Simulation summary

BrI₂La [P2₁/m] by SOGGA => electron band mass 2.24 m₀